Calculated properties

Crystal	Space group	Method	Remark	ΔE relative to the I4/mmm configuration [meV/atom]
Zr2NbN3	Cmcm	PBEsol	doubtful: it includes the strain energy of another functional's geometry	2.757
Ni<sub>2</sub>Fe	Cmmm	SevenNet-0 (machine-learned potential)	-	-42.94
Cd<sub>2</sub>ZnF<sub>2</sub>Br<sub>4</sub>	P4/mmm	LDA	-	-40.99
AlSc<sub>2</sub>YN<sub>4</sub>	I-4m2	PET-OMAD-S (machine-learned potential)	-	34.01
YSc2InN4	Cmme	PBE	doubtful: it includes the strain energy of another functional's geometry	-23.10
Pb<sub>4</sub>S<sub>3</sub>Se	P2/c	RPBE	doubtful: it includes the strain energy of another functional's geometry	-2.476
HfZr2TiN4	F222	optB88-vdW	doubtful: it includes the strain energy of another functional's geometry	-3.518
Zr<sub>2</sub>Ag	Cmmm	PBEsol	doubtful: it includes the strain energy of another functional's geometry	141.9
Pd<sub>2</sub>Pt	Cmmm	PBE	-	-5.150
Pb3STe2	Cmcm	r2SCAN+rVV10	doubtful: it includes the strain energy of another functional's geometry	-3.523
ZrHf<sub>2</sub>C<sub>3</sub>	Cmcm	rev-vdW-DF2	doubtful: it includes the strain energy of another functional's geometry	0.357
NbTi<sub>2</sub>N<sub>3</sub>	Cmcm	LDA	doubtful: it includes the strain energy of another functional's geometry	-7.451
Co2NiSi6	Cmcm	r2SCAN	doubtful: it includes the strain energy of another functional's geometry	-3.454
NbHf<sub>2</sub>N<sub>3</sub>	Cmcm	LDA	doubtful: it includes the strain energy of another functional's geometry	4.970
Pb<sub>3</sub>S<sub>2</sub>Te	Cmmm	PBE	doubtful: it includes the strain energy of another functional's geometry	5.928
HfTa2C3	Cmmm	rSCAN	doubtful: it includes the strain energy of another functional's geometry	-4.325